crystal; symmetry; functional; result
AuZn8Zr3; R3m; r²SCAN; theoretical Eg (with SOC) 0.00 eV
CuRh2Sb; Fm-3m; r²SCAN; theoretical Eg (with SOC) 0.00 eV
Hf2Au3; P4/nmm; r²SCAN; theoretical Eg (with SOC) 0.00 eV
AuPt3Si4Y2; P-4m2; r²SCAN; theoretical Eg (with SOC) 0.00 eV
Au6CuMg; P4/mmm; r²SCAN; theoretical Eg (with SOC) 0.00 eV
Ca3Hg; Pnma; r²SCAN; theoretical Eg (with SOC) 0.00 eV
AuInPdPt; Pmmm; r²SCAN; theoretical Eg (with SOC) 0.00 eV
Au6GaZn5; Cmmm; r²SCAN; theoretical Eg (with SOC) 0.00 eV
Au11GaSr; C2/m; r²SCAN; theoretical Eg (with SOC) 0.00 eV
AcHOsSi; P4/nmm; HSE; theoretical Eg (with SOC) 0.00 eV
Mo4NbW5; P4/mmm; r²SCAN; theoretical Eg (with SOC) 0.00 eV
Au15Sb2Sr2; R-3m; r²SCAN; theoretical Eg (with SOC) 0.00 eV
Bi2In2Sr; P63/mmc; r2SCAN+rVV10; theoretical Eg (with SOC) 0.00 eV
Hf2S3; R-3; r²SCAN; theoretical Eg (with SOC) 0.00 eV
Pd9PtZn2; P4/mmm; r²SCAN; theoretical Eg (with SOC) 0.00 eV
Au3Ga; Cmcm; r²SCAN; theoretical Eg (with SOC) 0.00 eV
As3La6SeTe2; C2/m; r2SCAN+rVV10; theoretical Eg (with SOC) 0.00 eV
Ba2NNiSb; P4/mmm; HSE; theoretical Eg (with SOC) 0.00 eV
Zr2MoAu; P4/mmm; r²SCAN; theoretical Eg (with SOC) 0.00 eV
In3PtY8; P63mc; r²SCAN; theoretical Eg (with SOC) 0.00 eV
Ag8BiZn4; I4/mmm; r²SCAN; theoretical Eg (with SOC) 0.00 eV
Ni2Te2Y5; Cmcm; r2SCAN+rVV10; theoretical Eg (with SOC) 0.00 eV
AlNbPt; P63/mmc; r²SCAN; theoretical Eg (with SOC) 0.00 eV
AmCu2O7Sr2Tl; Pmm2; r²SCAN; theoretical Eg (with SOC) 0.00 eV
AgAu6Pd; P4/mmm; r²SCAN; theoretical Eg (with SOC) 0.00 eV
InRhYb; Pnma; r²SCAN; theoretical Eg (with SOC) 0.00 eV
Mn2S6TiTl2; C2/m; r²SCAN; theoretical Eg (with SOC) 0.00 eV
CuKPaS4; P21/m; HSE; theoretical Eg (with SOC) 0.00 eV
AgCaSnTe3; P21/m; r2SCAN+rVV10; theoretical Eg (with SOC) 0.00 eV
AuCuSn2; P-3m1; r²SCAN; theoretical Eg (with SOC) 0.00 eV
Au2S3Si; Pnnm; HSE; "theoretical Eg (with SOC) 1.94 eV; theoretical direct band gap with SOC 1.96 eV"
AsTe5Zr4; C2/m; r2SCAN+rVV10; theoretical Eg (with SOC) 0.00 eV